DFT-PBEsol predicts that orthorhombic MgCN2 (magnesium cyanamide) in Pnma has a V/N of 10.5 Å^3/atom.
DFT-PBEsol gives monoclinic CaMo2O5 in P2_1/m a V/N of 12.7 Å^3/atom.